Simulation summary

r²SCAN+rVV10 run on NiGaTe [#166] finished: mean Bader charge (Ni) = -0.32 e, mean Bader charge (Ga) = 0.45 e, mean Bader charge (Te) = -0.13 e
r2SCAN meta-GGA run on Ta2Ru5Rh [#55] finished: mean Bader charge (Ta) = 1.46 e, mean Bader charge (Ru) = -0.45 e, mean Bader charge (Rh) = -0.65 e
r2SCAN meta-GGA run on Eu2YbTaO6 [C2/m] finished: mean Bader charge (Eu) = 1.71 e, mean Bader charge (Yb) = 1.93 e, mean Bader charge (Ta) = 2.98 e, mean Bader charge (O) = -1.39 e
r2SCAN meta-GGA run on Sc2Rh4Ir2B [#139] finished: mean Bader charge (Sc) = 1.66 e, mean Bader charge (Rh) = -0.46 e, mean Bader charge (Ir) = -0.82 e, mean Bader charge (B) = 0.19 e
r²SCAN+rVV10 run on NiCoMnSe3 [#11] finished: mean Bader charge (Ni) = 0.24 e, mean Bader charge (Co) = 0.50 e, mean Bader charge (Mn) = 1.02 e, mean Bader charge (Se) = -0.59 e
r2SCAN meta-GGA run on LaPd2Sb [#166] finished: mean Bader charge (La) = 1.60 e, mean Bader charge (Pd) = -0.68 e, mean Bader charge (Sb) = -0.24 e
r2SCAN meta-GGA run on La2YPt2 [P4/mbm] finished: mean Bader charge (La) = 1.35 e, mean Bader charge (Y) = 1.03 e, mean Bader charge (Pt) = -1.86 e
r2SCAN meta-GGA run on ScV6Sn4 [#166] finished: mean Bader charge (Sc) = 1.48 e, mean Bader charge (V) = 0.51 e, mean Bader charge (Sn) = -1.14 e
r²SCAN+rVV10 run on (NO2)ClO4 [#15] finished: mean Bader charge (N) = 1.04 e, mean Bader charge (Cl) = 3.35 e, mean Bader charge (O) = -0.73 e
r2SCAN meta-GGA run on Fr2PdC2 [#164] finished: mean Bader charge (Fr) = 0.76 e, mean Bader charge (Pd) = -0.26 e, mean Bader charge (C) = -0.63 e
r²SCAN+rVV10 run on In2Se3 [#44] finished: mean Bader charge (In) = 1.11 e, mean Bader charge (Se) = -0.74 e
r2SCAN meta-GGA run on BaCu2Ga [#166] finished: mean Bader charge (Ba) = 1.16 e, mean Bader charge (Cu) = -0.42 e, mean Bader charge (Ga) = -0.31 e